According to hybrid DFT (HSE06), Y on Hf's site next to Y on Zr's site in HfZrO4 (Pc) (polar orthorhombic phase, Hf and Zr in alternate (001) planes, charge -1, spin 1/2, about C1 symmetry, nucleus: O with 1 Hf at 2.06 Å, 1 Zr at 2.11 Å and 2 Y at 2.20 to 2.98 Å, 2.66 Å from the atom with the most spin) (remark: this charge is never the stable one) has a local p-channel spin population (PAW-sphere projection) of 0.049 electrons.

At the r²SCAN+rVV10//rev-vdW-DF2 level, SiH3SiH2 on acac-precovered Mo(110) (2.3 acac/nm²) (1.75 nm² cell, acac: acetylacetonate) (remark: the same calculation in rev-vdW-DF2 missed its lab check on clean surfaces; an adsorbed state may be short-lived; the layer has a lower arrangement that the search missed) shows a formation energy relative to SiH4(g) and H2(g) of -2.47 eV.

According to HISS, N substituting for O near the a-Al2O3/a-InGa3Zn2O8 interface (site in the amorphous Al2O3 film, 1.2 Å off interface 1, bonds to 2 aluminum and 1 gallium) (remark: one site in one model; includes a wider rearrangement of the stack; not converged with the cell's size; an unsure charge correction; the same calculation in HSE06 missed its lab check) has a (+5/+4) charge transition level above the VBM of amorphous InGa3Zn2O8 of 1.57 eV and a (+4/+1) charge transition level above the VBM of amorphous InGa3Zn2O8 of 2.00 eV.

At the r²SCAN+rVV10 level, a rutile TiO2 supercell of 8 formula units with 1 Ti replaced by Zn and another 1 Zn added interstitially (relaxed to zero stress, lowest-energy configuration sampled, SG P1) (remark: not checked against measurements; functionals give different forms of the rutile cell) shows an average distance from Ti to its bonded neighbors of 1.945 angstrom, a smallest nearest-neighbor distance around Ti of 1.818 angstrom, an ECoN(Ti) of 5.5, a maximum deviation of titanium from its ideal crystallographic position of 0.23 angstrom, an average distance from Zn to its bonded neighbors of 2.000 angstrom and a smallest nearest-neighbor distance around Zn of 1.899 angstrom.

At the ωB97M-V/C-PCM//B3LYP-D4 level, the aqueous cleavage of the Si-O bond of Si(OH)3-OB(OH)3⁻ (a cluster model of borosilicate glass) by two HF (associative route in 1 M pre-associated etchant with 3 extra explicit solvent waters) (remark: this method missed its lab check) shows a Gibbs free energy of the product complex relative to the separated reactants at 25 °C of -30.3 kJ/mol.

At the transition-state theory on rev-vdW-DF2//r²SCAN+rVV10 level, the reaction GeH3SiH3(g) + H* → SiH3* + GeH4(g) (exchange with a surface group; the two bonds swap partners) at a surface Ge atom on H-passivated Ge(111) (lateral cell area of 1.25 nm²) (remark: not checked against measurements) shows a log10 of the reaction rate per free site in s⁻¹ from the gas at 1 Torr and 300 °C of -13.1, a log10 of the reaction rate per free site in s⁻¹ from the gas at 1 Torr and 400 °C of -10.7, a log10 of the reaction rate per free site in s⁻¹ from the gas at 1 Torr and 500 °C of -8.9, a log10[k(300 °C)/s⁻¹], starting from the adsorbed state of -4.0 and a log10[k(400 °C)/s⁻¹], starting from the adsorbed state of -1.5.

According to hybrid DFT (HSE06), V_O defect in the interface region of a-Y2O3 on a-SiO2 (2.7 Å from interface 1 in a-Y2O3, coordinated by 4 Y) (remark: one site in one model; a metastable level; a nearby site is lower; a lower state of another sort isn't counted; this method missed its lab check) has an ε_vert(+1→0) − E_VBM(a-Y2O3) of 4.49 eV, an E(q = 0, geometry of q = +1) − E(q = 0, relaxed geometry) of 0.92 eV, an ε_vert(0→+1) − E_VBM(a-Y2O3) of 2.62 eV, an E(q = +1, geometry of q = 0) − E(q = +1, relaxed geometry) of 0.95 eV and a mass-weighted atomic displacement on charge capture or emission, ΔQ (+1/0) of 3.7 amu^½ Å.

At the PBEsol ΔSCF on r²SCAN+rVV10 geometries level, a surface Cu atom (bonded to 9 Cu, and to O of the adsorbate; 0.1 Å above the adsorbate-free surface's top heavy atom; one of 2 alike) beside intact adsorbed Al(OMe)3 on bare Cu(111) (coverage 1.14 per nm²) (remark: its lab check passed, but had no case like this) shows a Cu 2p3/2 core-level binding energy relative to EF (calibrated against one experimental peak) of 932.46 eV and a ΔEB(Cu 2p3/2) relative to the substrate line of -0.35 eV.

According to RPBE//rev-vdW-DF2, I transfer to the surface (NbI5* → NbI4* + I*) on the Si-terminated NbSi2(10-12) slab with a preadsorbed Cl layer of 7.8 atoms nm⁻² (lateral cell area: 1.53 nm²) (remark: the surface itself rearranges; the layer rearranges into a lower form than its reference; an adsorbed state may be short-lived; it may split as it lands; the layer has a lower arrangement that the search missed; counts from the reactant's rearranged layer; the top may be too high, as its layer is in a higher form than the reactant's; no saddle, as the path falls straight to the products; the reactant is unbound in this method, so this means little) has a barrier along the proposed path, relative to the adsorbed reactant of 0.37 eV.

At the r²SCAN+rVV10 level, the band of the torsion of OH bonded to Si (one mode per cell) at the reacting site before the step O-Mo(NMe2)3* → O-MoH(NMe2)2* + MeN=CH2 (earlier: Mo(NMe2)4 binds at O-H and loses NMe2 as HNMe2) on hydroxylated (101) face of α-cristobalite SiO2 with 4.9 OH nm⁻² present as single silanols (A_cell = 1.6 nm²) (remark: not checked against measurements) shows an out-of-plane IR intensity per cell of 8.7 km/mol.

According to HSE06 on r²SCAN geometries, an In atom (neighbours O at 2.09, 2.09, 2.13, 2.15, 2.29 and 2.48 Å; nearest metal Zn at 2.98 Å; 3.23 Å from the defect) at interstitial H (charge +1; as a hydroxyl; nearest metals In at 2.7 Å, Zn at 2.7 Å, Zn at 2.8 Å, In at 2.8 Å and In at 2.9 Å) in amorphous InGaZnO_x (In/Ga/Zn molar ratio 4/1/1) (remark: such values missed their lab check, which had only other elements; a learned potential made the glass) has a C_Q (e²qQ/h) of ¹¹⁵In of -186 MHz and an EFG asymmetry parameter η of 0.55.

According to r²SCAN molecular dynamics, a recoiling Mo atom in MoS2 (2H polytype, bonded to 6 S, 150-atom cell at 0 K, at r2SCAN+rVV10's lattice, kicked along [1 -0.71 -0.29 -0.73], 24° from pointing at a bonded neighbour, on a line that passes 1.0 Å from the S atom 2.2 Å ahead, one trajectory after a recoil of 20.6 eV) has a recoil atom kinetic energy after 764.65 fs of 0.04 eV.

According to RPBE, Ti at the Ir/TiN coincidence phase boundary with (111) planes facing each other and N-terminated TiN (one solute per 1.02 nm² of interface, lattice-matched at 16:13 surface cells with a 13.9° twist, mismatch strain of 0.8% and 0.8% taken up by TiN) (remark: the same calculation in r2SCAN missed its lab check; an idealized interface, with no sites tried inside the TiN) has a solute-induced change in the work of separation per solute atom in the Rice-Wang model, solute on the TiN side after fracture (negative = embrittling) of 0.46 eV.

According to LAK on r²SCAN geometries, the P-4m2 phase of Si3Ge with oxygen substituted for 6.25% of its germanium atoms (7.5×10²⁰ dopants per cm³) (ordered alloy, periodic array of neutral dopants, at the undoped r2SCAN lattice, site symmetry mm2, no spin-orbit coupling) (remark: not checked against measurements) has a CB velocity ratio (doped/undoped, corrected for zone folding, at the EF expected for 1 e⁻ per dopant) of 0.87, a spectral weight of the unfolded conduction band at the level corresponding to one electron per dopant of 78 %, a relative O weight in conduction-band states at the one-electron-per-dopant filling level of 1.8 % and a contribution of the replaced host atom to the conduction band before doping, at the Fermi level for one electron per dopant of 1.6 %.

According to ωB97M-V/C-PCM//B3LYP-D4, the Si-Si cleavage reaction between F⁻(aq) and the Si(SiH3)F2-SiH3 cluster model of silicon (6 additional explicit water molecules, 1 M etchant, associative mechanism) (remark: this method missed its lab check) has a G(reactant complex) − G(separated reactants) at 25 °C of 13.1 kJ/mol, a Gibbs energy of the first transition state relative to the separated reactants (Si-F forms and Si-O forms, 25 °C) of 52.1 kJ/mol, a ΔG for forming the first intermediate, an adduct, from the separate reactants at 25 °C of 5.6 kJ/mol, a G_rel of the second TS (Si–Si bond rupture, 25 °C, zero at the isolated reactants) of 48.6 kJ/mol, a G_rel of intermediate 2 after bond scission and attachment of a new group to the center (25 °C, reference: separated reactants) of 33.7 kJ/mol and a Gibbs free energy of TS3 (H transfer) relative to the separated reactants at 25 °C of 28.4 kJ/mol.

According to r²SCAN+rVV10, the etch step F2(g) → F (on a further Si) + F (on the site's neighbour Ge and a further Ge), with the surface's Ge-Ge parted (the first reaction of F2 near the Si-Ge back bond of (*Ge)2(*GeF)SiF) on Si0.5Ge0.5(100)-(2×1), with one F on each dimer atom (at a site with one Si that starts bonded to F at 1.59, Ge at 2.38, Ge at 2.39 and Ge at 2.46 Å, 1.22 nm² cell) (remark: its k-points omit Γ, so the gap may be too wide; one random arrangement of the alloy) has a calculated pre-reaction bandgap of the thin slab with surface states of 1.41 eV, a calculated E_gap (thin slab, incl. surface states, TS) of 0.47 eV and a calculated band gap of the thin slab with adsorbed products, including surface states of 1.42 eV.

At the RPBE//r²SCAN+rVV10 level, the etch step NF3(g) → F (on 1 Ga) + NF2 (on 1 Sb) (NF3 breaking its N-F bond) on bare GaSb(110) (1.58 nm² cell) (remark: not checked against measurements) shows a ΔE‡ relative to the adsorbed reactants of 0.20 eV, a transition-state energy relative to the separated reactants of 0.34 eV, a reverse barrier height of 1.93 eV and an overall activation energy (maximum energy increase from any state to any subsequent state) of 0.34 eV.

At the LAK on r²SCAN geometries level, an O atom (bonded to 2 Ga and 1 Zn at 1.84 to 2.14 Å) in amorphous In-Ga-Zn oxide (In:Ga:Zn = 2:3:1) (defect-free, quenched sample 4) (remark: such values missed their lab check; a learned potential made the glass) shows an oxygen-17 quadrupolar coupling C_Q of 3.50 MHz.

According to HSE06 on r²SCAN geometries, an extra Na atom in amorphous Sc2O3 (charge +1, Fermi level at mid-gap, mean over cells' lowest sites) (remark: not checked against measurements; a learned potential made the glass) has a solution energy relative to a free Na atom of -2.04 eV.

According to rev-vdW-DF2, ethanethiol on the clean Nb(110) surface (coverage 0.81 per nm², reacted: split into C2H5S (on Nb) and H (on Nb), 1 S-H bond opened) (remark: the same calculation in r2SCAN+rVV10 missed its lab check; other products may be lower) has an E_ads for reactive adsorption from the gas phase (negative if exothermic) of -3.84 eV.

At the LC-ωPBE-D3(BJ)/SMD//B3LYP-D4 level, the hydrolysis of the Si–O bond of Si(OH)2F-OH in aqueous solution (associative mechanism, in pure water, 3 extra water molecules treated explicitly) (remark: this method missed its lab check) shows a G_rel of the 4th TS (Si–O bond-breaking step, 25 °C, separated reactants as reference) of 38.4 kJ/mol and a Gibbs free energy of the product complex relative to the separated reactants at 25 °C of 6.6 kJ/mol.

At the DFT (r2SCAN) level, gallium(III) oxide (Ga2O3) (C2/m, no. 12) (β-Ga2O3 structure, b < c < a, β = 104°, uniaxial compression along [001], all other stress components relaxed) shows an elastic strain energy per atom under a compressive strain of 0.8% of 0.5 meV per atom, an elastic strain energy per atom under a compressive strain of 2% of 3.2 meV per atom, an elastic strain energy per atom under a compressive strain of 4% of 12.9 meV per atom, an elastic strain energy per atom under a compressive strain of 6% of 29.5 meV per atom, an elastic strain energy per atom under a compressive strain of 8% of 53.3 meV per atom and an elastic strain energy per atom under a compressive strain of 10% of 84.9 meV per atom.

According to LAK with a full core hole on r²SCAN geometries, an O atom (neighbours Ga at 1.84 Å (which has 4 O), Ga at 1.96 Å (4 O), In at 2.08 Å (4 O)) in low-density amorphous InGaZnO4 (4.75 g/cm³) (sample 6, generated by quenching, no defect introduced, smeared by 1 eV, energy axis anchored to the peak position measured for ZnO) (remark: not checked against measurements; a learned potential made the glass) has a σ_peak (O K-edge absorption, 1st of 2 peaks) of 1.05 Mb and an O K-edge absorption cross section at the 2nd of 2 peaks of 0.88 Mb.

According to r²SCAN with a full core hole, an O atom (neighbours Zn at 1.92 Å (which has 4 O), Zn at 1.96 Å (4 O), Zn at 1.96 Å (4 O), Zn at 2.00 Å (4 O)) in amorphous Ga-Zn oxide (Ga:Zn = 1:5) (defect-free, quenched sample 7, 1 eV broadening, energy scale calibrated to ZnO's measured peak) (remark: not checked against measurements; a learned potential made the glass) has a σ_peak (O K-edge absorption, 1st of 4 peaks) of 0.92 Mb, an O K-edge absorption cross section at the 2nd of 4 peaks of 1.09 Mb, an O K-edge XANES peak cross-section (peak 3 of 4) of 0.48 Mb and a maximum cross-section of the 4th of 4 peaks in the O K-edge absorption spectrum of 0.44 Mb.

According to DFT (r2SCAN), an In atom (bonded to 5 O; 2.78 Å from the defect) at interstitial H (charge -1; as a hydroxyl; nearest metals Zn at 2.2 Å, Zn at 2.5 Å, Zn at 2.6 Å, In at 2.8 Å and In at 2.9 Å) in amorphous ternary oxide containing indium and zinc in a mole ratio of 1 to 2 (remark: not checked against measurements; a learned potential made the glass; it may ionize in a larger cell; metals trap two of the electrons, and in HSE06 such forms are almost never as stable as charge +1; without the cell's charged background, about 0.2 eV higher per unit of positive charge; with the core hole its sign may differ) has an In 1s BE shift (initial state only) vs. mean In BE of the defect-free film of 0.33 eV and a ΔEB(In 1s, initial state) with respect to the same site in the defect-free cell of -0.16 eV.

At the rev-vdW-DF2 level, H2 on the Si-terminated PtSi(011) surface (axes b < a < c) with a precoverage of 6.3 Cl per nm² (lateral cell area: 1.58 nm²) shows a H–H bond length in the adsorbate of 0.75 angstrom.

At the binary-encounter-Bethe (BEB) theory on G0W0 levels//ωB97X-D3(BJ) level, gaseous Sn(SiCl3)Cl3 (name: trichloro(trichlorosilyl)tin) (remark: not checked against measurements) shows a total electron-impact ionization cross section at 12 eV of 0.145 Å², a total electron-impact ionization cross section at 15 eV of 3.09 Å², a total electron-impact ionization cross section at 20 eV of 9.63 Å², a total electron-impact ionization cross section at 30 eV of 18.3 Å², a total electron-impact ionization cross section at 50 eV of 24.8 Å² and a total electron-impact ionization cross section at 70 eV of 25.7 Å².

At the rev-vdW-DF2 with HSE06 band edges level, Te incorporated on the Se sublattice (TeSe) in Zn7MgSe8 (F-43m, no. 216) (ordered alloy, 16e site, 4 Zn neighbours at a mean 2.47 Å, pure elements as reservoirs) (remark: not checked against measurements) shows a formation energy with the Fermi level at midgap of 0.72 eV and a most stable charge state with the Fermi level at midgap of 0.00 e.

According to r²SCAN on HSE06 geometries, Au incorporated on the In sublattice (AuIn) in ZB indium(III) phosphide (charge +1, spin 3/2, about Td symmetry, nucleus: P with 4 In at 2.56 to 2.57 Å, 6.42 Å from the atom with the most spin, mean of 12 alike) (remark: the ground state is unsure; the isotropic part lacks core polarization) has an A_iso(³¹P) of 9.73 MHz and an anisotropic part of the ³¹P hyperfine tensor, (A∥ − a_iso)/2 of 4.46 MHz.

At the PBE0-D3(BJ)/SMD//B3LYP-D4 level, OH⁻/N(CH3)4⁺ attack on the Si–N bond of Si(OSiH3)(NH2)2–NHSiH3 (SiON cluster model) in water (microsolvated by 3 additional H2O, c(preassociated etchant) = 1 mol/L, competing associative path, not the lowest path found) (remark: this method missed its lab check; ωB97M-V's Si-N barriers are far below those from measured etch rates) shows a Gibbs energy of activation at 25 °C taken as the largest increase from the reactants or any preceding minimum of 52.5 kJ/mol.

At the r²SCAN+rVV10//rev-vdW-DF2 level, the reaction Al(CH3)3* → Al(CH3)2* + CH3* on Rh(111) precovered with 1.9 acac per nm² (1.57 nm² cell, acac: acetylacetonate) (remark: the same calculation in rev-vdW-DF2 missed its lab check on clean surfaces' barriers; the slab's lower magnetic state isn't used) shows an apparent activation barrier, referenced to the gas-phase reactant of -2.16 eV.

At the r²SCAN+rVV10 level, the band of the N-C stretch of CH2 bonded to C and N (mixed with the C-C stretch of CH3 bonded to C; the lower in wavenumber of 2 such; one mode per cell) at the reacting site after the step O-H* + Hf(NEtMe)4 → O-Hf(NEtMe)3* + HNEtMe on Si(100)-(2×1), with one OH and one H on each dimer, and every OH on the same side of the row (1.2 nm² cell) (remark: the product may have lower forms) shows a mean bond distance of the stretching bonds of 1.470 angstrom, a k∥ (Cartesian, interatomic, along the bond) of 17.1 eV/Å² and a share of the assigned vibration in the band of 27 %.